Within r²SCAN, an O atom (bonded to 1 In, 2 Ga and 1 Zn; to 1 In, 1 Ga and 1 Zn without the defect; 3.25 Å from the defect) at interstitial H (charge -1; as a hydroxyl; nearest metals Ga at 2.5 Å, In at 2.7 Å, Zn at 3.0 Å, In at 3.4 Å and In at 3.5 Å) in amorphous InGaZnO$_{4}$ generated with a cooling rate of 270 K/ps (remark: such values missed their lab check; a learned potential made the glass; it may ionize in a larger cell; metals trap two of the electrons, and in HSE06 such forms are almost never as stable as charge +1) is found to have an electric quadrupole coupling constant C_Q of the O-17 nucleus of 4.56 MHz and an asymmetry η$_{Q}$ of the quadrupole coupling tensor of 0.80.